DFT results

Ca1 Fe1 Ga1 O4 (Cmcm) by HSE06 → calculated maximum bandgap in the neighbourhood of the Fermi energy 4.129 eV, calculated energy gap between occupied and unoccupied states 4.129 eV, largest atomic spin magnetic moment 3.963 μ_B
Cd1 Pb3 Se6 Sn2 (P1), Ga(Pb) center (site 1 of 3), substituted fraction x = 1/6 by r2SCAN+rVV10 → calculated maximum bandgap in the neighbourhood of the Fermi energy 0.207 eV, calculated energy gap between occupied and unoccupied states 0.000 eV
Lu1 Nb1 O8 Si2 (I-4), Al(Si) center (site 2 of 2), substituted fraction x = 1/8 by PBEsol (remark: doubtful: the moment doesn't fit the electron count, so bands are partly filled on this k-mesh) → calculated maximum bandgap in the neighbourhood of the Fermi energy 2.621 eV, calculated energy gap between occupied and unoccupied states 0.000 eV
In3 N1 P2 (I-4m2), Ga(In) center (next to 2 N and 2 P), substituted fraction x = 1/15 by HSE06 → calculated maximum bandgap in the neighbourhood of the Fermi energy 0.352 eV, calculated energy gap between occupied and unoccupied states 0.352 eV